DFT (PBEsol) run on trigonal Cd2HgS3 (P3m1, No. 156), neutral Cd vacancy (site 2 of 2), 24-atom simulation cell (remark: doubtful: the moment doesn't fit the electron count, so bands are partly filled on this k-mesh) finished: net spin moment of the cell = 0.998 μB, largest spin moment on one atom = 0.117 μB
r2SCAN meta-GGA run on rhombohedral CsClF2 (R-3m, No. 166), neutral F vacancy, 32-atom simulation cell finished: net spin moment of the cell = 1 μB, largest spin moment on one atom = 0.468 μB
r2SCAN meta-GGA run on RuSn (Pm-3m), neutral H interstitial, 32-atom cell (remark: doubtful: the moment doesn't fit the electron count, so bands are partly filled on this k-mesh) finished: net spin moment of the cell = 1.593 μB, largest spin moment on one atom = 0.177 μB
DFT (PBEsol) run on monoclinic Cu2HgGeS3Te (Cm, No. 8), Sb substitutional on Te, 1/4 substitution (remark: doubtful) finished: net spin moment of the cell = 0.198 μB, largest spin moment on one atom = 0.029 μB
WC run on NaC4N3 (P-1), B substituting for C (site 2 of 4), 6.25% B finished: net spin moment of the cell = 0.996 μB, largest spin moment on one atom = 0.377 μB
PBEsol+D3(BJ) run on monoclinic BaCF (C2/m, No. 12), P substitutional on C, 1/8 substitution finished: net spin moment of the cell = 1 μB, largest spin moment on one atom = 0.319 μB
DFT (PBEsol) run on Rb3ZnH5 (I4/mcm), Cu substituting for Zn, 1 in 4 finished: net spin moment of the cell = 0.996 μB, largest spin moment on one atom = 0.297 μB
DFT (PBEsol) run on cubic ordered Rb0.75K0.25H (Pm-3m, No. 221), neutral K vacancy, 32-atom simulation cell (remark: doubtful: the moment doesn't fit the electron count, so bands are partly filled on this k-mesh) finished: net spin moment of the cell = 0.874 μB, largest spin moment on one atom = 0.072 μB
HLE16 run on Na2SrThTe4 (P2/m), Sb substituting for Te (next to 3 Na, 1 Sr and 2 Th), 1 in 16 finished: net spin moment of the cell = 1 μB, largest spin moment on one atom = 0.375 μB
PBEsol+SOC run on LiTaCoAl (F-43m), neutral Al-on-Ta antisite, 32-atom cell (remark: doubtful: the moment doesn't fit the electron count, so bands are partly filled on this k-mesh) finished: net spin moment of the cell = 0.737 μB, largest spin moment on one atom = 0.079 μB, largest orbital moment on one atom, in size = 0.007 μB
r²SCAN+D3(BJ) run on monoclinic SbSeCl (P2_1/m, No. 11), neutral Se-on-Sb antisite, 24-atom simulation cell (remark: doubtful: it relaxed to a cell whose proportions differ from the given one's by over 8%) finished: net spin moment of the cell = 1 μB, largest spin moment on one atom = 0.255 μB
vdW-DF2 run on Rb3IrO4 (I4/mmm), Rh substituting for Ir, 1 in 4 finished: net spin moment of the cell = 8 μB, largest spin moment on one atom = 1.058 μB
r2SCAN meta-GGA run on orthorhombic Tl2PdCl3Br (Amm2, No. 38), Te substitutional on Br, 1/4 substitution finished: net spin moment of the cell = 1 μB, largest spin moment on one atom = 0.367 μB
r²SCAN+D3(BJ) run on monoclinic ordered In0.5Ga0.5S0.5Se0.5 (C2/m, No. 12), Pb substitutional on Ga, 1/6 substitution finished: net spin moment of the cell = 1 μB, largest spin moment on one atom = 0.189 μB
r2SCAN meta-GGA run on triclinic ZnCrPO5 (P-1, No. 2), Au substitutional on Zn, 1/4 substitution finished: net spin moment of the cell = 1 μB, largest spin moment on one atom = 2.455 μB
vdW-DF-cx run on rhombohedral BiFeO3 (bismuth ferrite) (R-3, No. 148), Sb substitutional on Bi, 1/8 substitution finished: net spin moment of the cell = 0.000 μB, largest spin moment on one atom = 3.758 μB
r2SCAN meta-GGA run on triclinic KSO4 (P-1, No. 2), neutral K vacancy, 24-atom simulation cell finished: net spin moment of the cell = 1 μB, largest spin moment on one atom = 0.357 μB
HSE06 hybrid DFT run on monoclinic Mg7ReC12 (Cm, No. 8), far configuration (remark: doubtful: a hybrid seldom loses a moment, so this one has probably kept a false state from its start) finished: net spin moment of the cell = 0.000 μB, largest spin moment on one atom = 0.000 μB
HISS run on cubic CuSbSe (P2_13, No. 198), Mn substitutional on Cu, 12.5% Mn-doped finished: net spin moment of the cell = 2.678 μB, largest spin moment on one atom = 3.704 μB
rVV10 run on monoclinic ordered W0.25Mo0.75Se1.75Te0.25 (Pm, No. 6), neutral Mo vacancy (next to 6 Se), 24-atom simulation cell (remark: doubtful) finished: net spin moment of the cell = 0.444 μB, largest spin moment on one atom = 0.173 μB
r²SCAN+D4 run on MgCdSSe (P3m1), Sb substituting for S (next to 3 Cd and 1 Mg), 1 in 8 (remark: doubtful: the moment doesn't fit the electron count, so bands are partly filled on this k-mesh) finished: net spin moment of the cell = 0.778 μB, largest spin moment on one atom = 0.262 μB
r2SCAN meta-GGA run on tetragonal Na5LaW4O16 (I4_1/a, No. 88), Hg substitutional on Na (6-fold site), 1/10 substitution finished: net spin moment of the cell = 1 μB, largest spin moment on one atom = 0.284 μB
WC run on K2BaMo2O8 (R-3m), Nb substituting for Mo, 1 in 4 finished: net spin moment of the cell = 1 μB, largest spin moment on one atom = 0.282 μB
DFT (PBEsol) run on tetragonal AcZn2PN4 (I-42m, No. 121), neutral P vacancy, 32-atom simulation cell finished: net spin moment of the cell = 5 μB, largest spin moment on one atom = 0.758 μB